First-principles data

Ag1 Bi2 F1 S3 (P2_1/m); r²SCAN shifted to the HSE06 gap; refractive index n (λ → ∞): 3.12; ε∞: 9.74; 589 nm refractive index: 3.70; static electronic birefringence: 0.437; birefringence at a wavelength of 589 nm: 0.686; threshold energy for direct absorption of 1 per micrometer: 2.15 eV
C26H38N2 (P-1); r²SCAN+rVV10 shifted to the HSE06 gap; refractive index n (λ → ∞): 1.68; ε∞: 2.83; 589 nm refractive index: 1.71; static electronic birefringence: 0.193; birefringence at a wavelength of 589 nm: 0.216; Abbe value: 35